Calculated properties

According to r2SCAN meta-GGA, monoclinic Zr2CuSi2 (space group C2/m) has a mean Bader basin volume (Zr) of 14.9 Å³, a mean Bader basin volume (Cu) of 14.3 Å³ and a mean Bader basin volume (Si) of 18.8 Å³.
At the r²SCAN + SOC level, orthorhombic BaV(BF4)F6 (space group Pnma) shows a valence spin splitting of 0.00 meV, a valence spin splitting coefficient α of 0.00 eV Å, a conduction spin splitting of 0.00 meV and a conduction spin splitting coefficient α of 0.00 eV Å.
At the r2SCAN meta-GGA level, tetragonal Y2Pd3GaSn4 (space group P-4m2) shows a formation energy of -0.65 eV per atom.
At the r²SCAN+rVV10 level, BaAgTaSe4 (space group P21/m) shows a volume of 28.7 Å³ per atom.
At the r2SCAN meta-GGA level, cubic YCoGa3 (space group Pm-3m) shows a plasma frequency of 2.56 eV, a rms Fermi velocity of 3.47 ×10⁵ m/s, a resistivity times mean free path of 28.5 ×10⁻¹⁶ Ω m² and a spin polarisation of current of -21 %.
According to r²SCAN+U shifted to the HSE06 gap, triclinic TlAg2UCl8 (space group P-1) has a refractive index at long wavelengths of 1.94, an electronic permittivity of 3.78, a refractive index at 589 nm of 2.04, a birefringence at long wavelengths of 0.167, a birefringence at 589 nm of 0.184 and an onset of direct absorption at 1 per μm of 1.61 eV.
According to r2SCAN meta-GGA, cubic Sr2AlVO6 (space group Fm-3m) has a volume of 10.9 Å³ per atom.
At the r²SCAN shifted to the HSE06 gap + SOC level, 2H-WTe2 shows a refractive index at long wavelengths of 3.81, an electronic permittivity of 14.5, a refractive index at 589 nm of 4.21, a birefringence at long wavelengths of 0.790, a birefringence at 589 nm of 0.647 and an onset of direct absorption at 1 per μm of 1.14 eV.
At the r²SCAN+rVV10 level, SeO2 (space group P42/mbc) shows an electrons per atom (filled shells, Se 4p) of 2.1, a band centre from the valence band top (filled shells, Se 4p) of -4.92 eV, an electrons per atom (filled shells, O 2p) of 4.7 and a band centre from the valence band top (filled shells, O 2p) of -2.70 eV.
According to r²SCAN+rVV10 shifted to the HSE06 gap, monoclinic C4H11N2O6P (space group P21) has a refractive index at long wavelengths of 1.56, an electronic permittivity of 2.43, a refractive index at 589 nm of 1.57, a birefringence at long wavelengths of 0.055, a birefringence at 589 nm of 0.059 and a Abbe number of 62.
According to r²SCAN shifted to the HSE06 gap + SOC, triclinic RbPoO2(OH) (space group P-1) has a refractive index at 589 nm (at 14° from b) of 1.84, a refractive index at 589 nm (at 36° from a) of 2.00 and a refractive index at 589 nm (at 54° from a) of 2.01.
According to r2SCAN meta-GGA, monoclinic AgGa3Al2 (space group C2/m) has a colour CIELAB (L*) of 94, a colour CIELAB (a*) of 0.00, a colour CIELAB (b*) of 0.00 and a colour CIELAB (C*) of 0.00.